Formula; Case; Method; Remark; Bond length averaged over the stretching bonds [Å]; Longitudinal Cartesian force constant between the bonded atoms [eV/Å²]
amorphous SiO2 with 4.1 OH/nm²; "band of the antisymmetric Si-O stretch of O bonded to two Si (the higher in wavenumber of 2 such; one mode per cell) at the reacting site after the step O-H* + O-Si(nPr)Cl2* → (O)2Si(nPr)Cl* + HCl (earlier: Si(nPr)Cl3 binds at O-H and loses Cl as HCl), supercell cross-section 1.5 nm²"; r2SCAN+rVV10; "one small patch, and a learned potential made the glass; the product may have lower forms"; 1.630; 24.9